First-principles data

crystal; case; functional; remark; surface stress along the cell's 5.18 Å edge (positive if tensile) [N/m]; surface stress perpendicular to the cell's 5.18 Å edge (positive if tensile) [N/m]; magnitude of the shear surface stress along the cell's 5.18 Å edge [N/m]
a free-standing (110) film of 2 cation layers cut from non-polar orthorhombic (Pbcn) ZrO2; indexed on a 5.0 × 5.6 × 5.2 Å cell, bare, held to its symmetry; r²SCAN+rVV10; "not checked against measurements; the Pbcn crystal isn't quite a minimum; keeps its phase only while its symmetry is held"; -3.45; -0.08; 0.01
unsupported 16-cation-layer Hf0.5Zr0.5O2 (100) slab cleaved from the tetragonal P42/nmc phase; indices based on a 3.6 × 3.6 × 5.2 Å unit cell, layered Hf/Zr ordering, bare surfaces; r²SCAN+rVV10; not checked against measurements; -5.34; 9.25; 0.08
unsupported 8-cation-layer HfO2 (-101) slab cleaved from the monoclinic P21/c phase; 1 NH3(ads) per side per cell, cell area 35 Å²; r²SCAN+rVV10; not checked against measurements; -0.62; 3.31; 0.68